DFT results

With r2SCAN+rVV10 with HSE06 band edges, we obtain for Pnma GeS(100) on R-3c Ga2O3(0001) a valence band discontinuity ΔEv (positive if higher in GeS) of 2.58 eV and a conduction band discontinuity ΔEc (positive if higher in GeS) of -0.36 eV.